Simulation summary

BaSrPd2P2 [P-3m1], (11-20) surface, 4.1 Å film
functional: r2SCAN+SOC
surface energy: 0.9 J/m²

(100)-oriented Mg2LaPd2 surface [I4/mmm], 10.3 Å film
functional: optB88-vdW
remark: doubtful: it includes the strain energy of another functional's geometry
surface energy: 1.1 J/m²

(010)-oriented NbCoP surface [Pnma], 7.1 Å film
functional: DFT-HSE06
remark: doubtful: it includes the strain energy of another functional's geometry
surface energy: 2.8 J/m²

(010)-oriented HfAs surface [Cmcm], 9.7 Å film
functional: HSE12s
remark: doubtful: it includes the strain energy of another functional's geometry
surface energy: 1.2 J/m²

(100)-oriented ordered In2S1.5Se1.5 surface [C2], 9.8 Å film
functional: TM
remark: doubtful: it includes the strain energy of another functional's geometry
surface energy: 0.4 J/m²

Ca2Mg3Au2Ga [Cm], (010) surface, 8.7 Å film
functional: DFT-HSE06
remark: doubtful: it includes the strain energy of another functional's geometry
surface energy: 0.9 J/m²

(11-20)-oriented Zr2GaC surface [R3m], 9.9 Å film
functional: DFT-PBEsol
surface energy: 2.0 J/m²

(100)-oriented Ni4Au2Sn7 surface [C2/m], 13.2 Å film
functional: DFT-HSE06
remark: doubtful: it includes the strain energy of another functional's geometry
surface energy: 0.9 J/m²

(11-20)-oriented Zr3C2 surface [R-3m], 8.3 Å film
functional: DFT-r2SCAN
surface energy: 2.6 J/m²

Sc4AsS3 [I4/mmm], (100) surface, 7.8 Å film
functional: r2SCAN+D3(BJ)-ATM
surface energy: 0.8 J/m²

Hf2GeN [P63/mmc], (11-20) surface, 4.8 Å film
functional: DFT-r2SCAN
surface energy: 1.8 J/m²

(101)-oriented Nb4SiBi2 surface [I4/mcm], 11.1 Å film
functional: r2SCAN+SOC
remark: doubtful: it includes the strain energy of another functional's geometry
surface energy: 1.6 J/m²

(100)-oriented AgCu2Al4 surface [I4mm], 4.1 Å film
functional: DFT-r2SCAN
remark: doubtful: it includes the strain energy of another functional's geometry
surface energy: 1.2 J/m²

MoRu2Ni [Imm2], (100) surface, 8.1 Å film
functional: DFT-r2SCAN
surface energy: 2.8 J/m²

Co5CuGa4 [P4/mmm], (101) surface, 11.1 Å film
functional: MACE-MPA-0 (machine-learned potential)
surface energy: 2.1 J/m²

(11-20)-oriented La2Pt3PdSn2 surface [P3m1], 4.6 Å film
functional: DFT-r2SCAN
surface energy: 1.0 J/m²

(001)-oriented PdSnS surface [P2_13], 12.2 Å film
functional: DFT-HSE06
surface energy: 0.6 J/m²

Ga3AlN2P2 [R3m], (11-20) surface, 5.3 Å film
functional: DFT (LDA)
remark: doubtful: it includes the strain energy of another functional's geometry
surface energy: 1.0 J/m²

(100)-oriented Sr2CuGaO3S surface [P4/nmm], 7.7 Å film
functional: LDA+U
remark: doubtful: it includes the strain energy of another functional's geometry
surface energy: 1.2 J/m²

(11-20)-oriented KScSeTe surface [R3m], 8.2 Å film
functional: DFT-PBEsol
surface energy: 0.4 J/m²

(100)-oriented ordered InP0.8Sb0.2 surface [Imm2], 8.5 Å film
functional: MACE-MPA-0 (machine-learned potential)
surface energy: 0.5 J/m²

PbCO2Cl [C2/m], (110) surface, 4.1 Å film
functional: PET-MAD-S 1.6 (machine-learned potential)
surface energy: 0.2 J/m²

(100)-oriented ZrNi2In5 surface [I4/mmm], 10.8 Å film
functional: DFT (LDA)
remark: doubtful: it includes the strain energy of another functional's geometry
surface energy: 1.4 J/m²

Sc2CoGa [Fm-3m], (110) surface, 9.0 Å film
functional: SOGGA
remark: not the ground state; doubtful: it includes the strain energy of another functional's geometry
surface energy: 1.4 J/m²

YNiCuSi2 [I-4m2], (100) surface, 11.8 Å film
functional: r2SCAN-L
remark: doubtful: it includes the strain energy of another functional's geometry
surface energy: 1.7 J/m²

MnPt6Zn5 [Cmmm], (010) surface, 18.1 Å film
functional: MACE-MPA-0 (machine-learned potential)
remark: not the ground state
surface energy: 1.4 J/m²

(100)-oriented Sr2NiH5 surface [I4mm], 10.3 Å film
functional: DFT-HSE06
remark: doubtful: it includes the strain energy of another functional's geometry
surface energy: 0.7 J/m²

(010)-oriented CuHg2InSe4 surface [Cm], 4.2 Å film
functional: MACE-MPA-0 (machine-learned potential)
surface energy: 0.2 J/m²

(11-20)-oriented LuSF surface [R-3m], 5.8 Å film
functional: PET-OMat-S (machine-learned potential)
surface energy: 0.8 J/m²

(001)-oriented Ba4PdAu surface [C2/c], 6.4 Å film
functional: optB88-vdW
remark: doubtful: it includes the strain energy of another functional's geometry
surface energy: 0.5 J/m²

(110)-oriented ordered PbSnS1.5Se0.5 surface [P4mm], 14.7 Å film
functional: DFT-r2SCAN
surface energy: 0.2 J/m²

(110)-oriented NbMo2Pt surface [Ama2], 4.1 Å film
functional: DFT-r2SCAN
surface energy: 2.7 J/m²